Calculated properties

crystal & symmetry & case & theory & remark & result \\
\hline
TiTaN2 & I41/amd & O trapped at a vacancy of Ta, O next to 1 Ti and 2 Ta and 3 N, one Ti atom moved from its own site to a site of Ta & r2SCAN & the real crystal is probably full of vacancies, unlike this ideal one & QTAIM atomic charge q(O) -1.05 e; Bader atomic volume of oxygen 9.0 Å3 \\
bare β-Ga2O3(010) & - & surface O atom (bonded to 3 Ga; 0.1 Å above the adsorbate-free surface's top heavy atom) beside intact adsorbed acetylacetone (enol), coverage 0.73 per nm² & r2SCAN on r2SCAN+rVV10 geometries & the surface is metastable, as it has a lower form; at best metastable, as a reacted form is lower; a bond of the surface opens & atoms-in-molecules (AIM) charge on O in the ground state -1.25 e; net Bader charge of the core-ionized oxygen atom, core-hole charge included -0.77 e \\
sandwich of non-crystalline SiO$_{2}$ between TiN(001) slabs (oxygen content raised by 1.7 atoms per nm²) & - & O atom (bonded to 1 Si at 1.59 Å and 1 Ti at 1.88 Å with an angle of 148°; 3.2 Å from the defect's centre; 2.1 Å into the amorphous SiO2 from the electrode's outer plane) at O on N's site (in the electrode's outer plane) in a stack & r2SCAN & one small model of the interface & oxygen net charge from Bader partitioning of the ground-state density -1.47 e; number of electrons gained by the core-ionized atom in bands within ~1 eV of E$_{F}$ -0.01 \\
ruthenium (0001) bearing a complete H adlayer in the fcc positions & - & O atom (in C8H21HfO4; bonded to C and Hf; O-C 1.41 Å, O-Hf 1.94 Å; one of 2 alike) of reacted Hf(OEt)4 (turned into C8H21HfO4 (with H from the slab, on Ru)), at a coverage of 0.63/nm² & r2SCAN on r2SCAN+rVV10 geometries & other products may be lower & atoms-in-molecules (AIM) charge on O in the ground state -1.20 e; net Bader charge of the core-ionized oxygen atom, core-hole charge included -0.70 e; number of electrons gained by the adsorbate on core-hole formation from Bader analysis, which overestimates the charge transfer 0.39 \\